Computed values

Crystal, System, Functional, Remark, "Mo 3d5/2 binding energy (referenced to the Fermi level, calibrated to one measured line) [eV]", Binding energy offset of the molybdenum 3d5/2 photoemission peak from the substrate's own peak [eV]
clean Mo(110), "surface Mo atom (bonded to 10 Mo, and to O and N of the adsorbate; 0.1 Å above the adsorbate-free surface's top heavy atom) beside reacted N2O (split into N2 (on Mo) and O (on Mo)), coverage 0.89 × 10¹⁴ cm⁻²", PBEsol ΔSCF on r2SCAN+rVV10 geometries, other products may be lower, 228.25, 0.35